Calculated properties

formula & space group & system & functional & surface energy [J/m²] \\
\hline
ordered Mg$_{0.5}$Zn$_{0.5}$O & No. 129 & (110) facet & r2SCAN & 0.95 \\